Task: estimate the rev-vdW-DF2 result for Mo(110) with adsorbed NHNH.
Answer: nearest-neighbour N_ads–Mo_surf distance 2.11 angstrom, d(N–H) in the adsorbate 1.03 angstrom and d(N–N) in the adsorbate 1.47 angstrom